Simulation summary

| Formula | Symmetry | Functional | Theoretical largest energy gap near the Fermi level [eV] | Theoretical electronic gap between occupied and empty levels [eV] |
|---|---|---|---|---|
| CaH4SeO6 | C2/c | TPSS | 4.175 | 4.175 |